{"formula": "trigonal Ni₂InS₃", "sg": "P3̄m1, #164", "xc": "r²SCAN", "resistivity–mean free path product along the worst axis [×10⁻¹⁶ Ω m²]": 57.8}
{"formula": "rhombohedral Nb₅Al₂C₃", "sg": "R3̄m, #166", "xc": "r²SCAN", "resistivity–mean free path product along the worst axis [×10⁻¹⁶ Ω m²]": 118}
{"formula": "CaRh4Ge6", "sg": "I-42m", "xc": "r²SCAN", "resistivity–mean free path product along the worst axis [×10⁻¹⁶ Ω m²]": 127}
{"formula": "hexagonal Ag₂GaAl₃", "sg": "P6₃/mmc, #194", "xc": "r²SCAN", "resistivity–mean free path product along the worst axis [×10⁻¹⁶ Ω m²]": 19.7}